crystal  space group  functional  result
(HClO)(Cl2)  P21, No. 4  r2SCAN+D4  volumetric mass density 1.80 g cm⁻³; E_compound − E_competing phases 119 meV per atom
CsPdSb  P4/nmm  DFT-PBE  volumetric mass density 4.54 g cm⁻³; E_compound − E_competing phases 38 meV per atom; atomization energy per atom 2.80 eV atom⁻¹; electronic DOS g(EF) 1.00 per eV per atom